Task: estimate the r2SCAN+rVV10 result for a chlorine-for-selenium substitution (ClSe) in MoSSe in P6̄m2, hexagonal (1-in-8 replacement) (remark: doubtful).
Answer: net spin magnetic moment per cell 0.127 μ_B and largest atomic spin magnetic moment 0.039 μ_B

Task: estimate the DFT-PBE result for SrCaMg2O8 in P-1 (remark: doubtful: it includes the strain energy of another functional's geometry).
Answer: ΔH_f -1.78 eV per atom

Q: What does PBE0@PBE give for a (110)-oriented surface of Na₂HgO₂ in I4/mmm, tetragonal (9.8 Å thick layer)?
A: The E_vac − E_VBM is 6.52 eV.

Task: estimate the HSE06@PBE result for a neutral Zr vacancy in MgPbZr2S6 in Pm (30-atom cell).
Answer: theoretical widest DOS gap near the Fermi level E_F 2.382 eV and theoretical gap between the highest occupied and lowest unoccupied levels 2.382 eV

Q: What does DFT-PBEsol give for Cr3Si-type Nb₃Al?
A: The DOS within ~0.4 eV of E_F is 1.251 states/eV per atom.

Task: estimate the HSE06@PBE result for wurtzite ZnO in P63mc.
Answer: theoretical band-gap energy 2.46 eV
When it is measured, the band gap is 3.2 eV (wurtzite).

Task: estimate the DFT-PBE result for C40 NbSi2 in P6222.
Answer: density 5.601 g/cm3, mean NN distance 2.589 Å, lattice parameter a 4.812 Å, c-axis length 6.611 Å and average distance between Nb and its 10 nearest neighbours 2.716 Å
When NbSi2 (P6222) is measured, the density is 5.66 g/cm³ (C40) and a = 4.79, c = 6.58 Å (C40).

Task: estimate the DFT (LDA) result for ε-AuSn₂.
Answer: DOS within ~0.4 eV of E_F 0.351 states/eV per atom

Q: What does DFT-r2SCAN give for hexagonal NiS?
A: The DOS within ~0.4 eV of E_F is 0.703 states/eV per atom.

Q: What does RPBE give for a (100)-oriented surface of W₂MoSi₆ in C2/m, monoclinic (3.9 Å thick layer)?
A: The DOS within ~0.2 eV of E_F is 0.853 states/eV per atom.

Q: What does PET-OMAD-S (machine-learned potential) give for BaIr2P2 in I4/mmm?
A: The ΔH_f is -0.87 eV per atom.

Q: What does DFT-r2SCAN give for Ba₂TiZrO₆ in P4/mmm, tetragonal?
A: The V/N is 13.9 A^3/atom.

Task: estimate the DFT (LDA) result for a (001)-oriented surface of fcc Ru (13.1 Å thick layer).
Answer: DOS within ~0.2 eV of E_F 1.304 states/eV per atom

Task: estimate the DFT (LDA) result for NbMoW₂S₃Se₅ in Pm, monoclinic.
Answer: DOS within ~0.4 eV of E_F 0.246 states/eV per atom and alloy formation enthalpy from the Pm parent compounds NbW₃S₃Se₅ and NbMo₃S₃Se₅ -1.232 meV atom⁻¹

Q: What does DFT-PBE give for MgZn₂O₃ in Cm, monoclinic?
A: The ΔH_f is -1.77 eV per atom.

Task: estimate the DFT-PBE result for a (001)-oriented surface of TiNbO₄ in P2₁/c, monoclinic (5.1 Å thick layer).
Answer: theoretical band-gap energy 0.15 eV

Task: estimate the DFT-PBE result for Cu₄Mn₂SnPtS₈ in Amm2, orthorhombic (remark: doubtful: it includes the strain energy of another functional's geometry).
Answer: alloy formation enthalpy from the I4̄2m parent compounds Cu₂MnSnS₄ and Cu₂MnPtS₄ 5.975 meV atom⁻¹

Q: What does DFT-PBE give for a (110)-oriented surface of rocksalt ScN in Fm3̄m, cubic (11.1 Å thick layer) (remark: doubtful: it includes the strain energy of another functional's geometry)?
A: The surface energy is 2.74 J/m².

Q: What does DFT-PBE give for Ga₃Al₂P₄As in Cm, monoclinic (remark: doubtful)?
A: The effective mass of electrons is 0.35 m₀.

Q: What does DFT-r2SCAN give for a (100)-oriented surface of WMoSi₄ in Cmmm, orthorhombic (6.8 Å thick layer)?
A: The electron work function is 4.23 eV.

Task: estimate the PET-OMAD-S (machine-learned potential) result for a (101)-oriented surface of β-BaZn₂As₂ (7.8 Å thick layer).
Answer: surface energy 0.59 J/m²

Task: estimate the r2SCAN+rVV10 result for a freestanding sheet of In₂TeSe in Cm, monoclinic (2 layers thick) (remark: doubtful).
Answer: E_vac − E_VBM 5.64 eV

Q: What does DFT-PBEsol give for a tellurium-for-chlorine substitution (TeCl) in a sheet of PbCl₂ (12.5% Te-doped) (remark: doubtful)?
A: The electron work function is 6.37 eV.

Task: estimate the PET-OMat-S (machine-learned potential) result for a neutral zirconium vacancy (VZr) in ZrCl₃ in P6₃/mcm, hexagonal (Cl-rich case, periodic cell with 24 atoms) (remark: doubtful: it includes the strain energy of another functional's geometry).
Answer: defect formation enthalpy ΔH_f -6.84 eV